Ga4AlBAs6 (P3m1, #156) by HSE06 → calculated smallest direct gap 0.716 eV, hole mass (harmonic mean over directions) 0.166 m_e
AuAlSiSe4 (I-4, #82) by PBEsol → calculated smallest direct gap 1.486 eV